Computed values

| formula | space group | system | theory | result |
|---|---|---|---|---|
| Li3AsO4 | P-43n | -1.5% biaxial strain in the (001) plane | HSE06 | computed lowest direct band-gap energy E_dir 6.076 eV; median optical transition energy E_med 12.62 eV; elastic strain energy 2.535 meV/atom; mean in-plane normal stress in the tension-positive convention -2.372 GPa |
| GeSi₈C | R3m | on the lattice of SnSi8C | r2SCAN | average distance from each atom to its closest neighbor 2.256 Å; average of the 4 shortest interatomic distances from the Ge site 2.389 Å |
| Hf₂Nb₃MoC₄ | P3m1 | on the lattice of Ti2Nb3MoC4 | PBEsol | average distance from each atom to its closest neighbor 2.133 Å; mean distance between the Hf site and its first-shell neighbors 2.220 Å |
| Na₂HgSnS₂Te₂ | Fmm2 | +1.5% uniaxial strain along [001] | HSEsol | computed lowest direct band-gap energy E_dir 0.856 eV |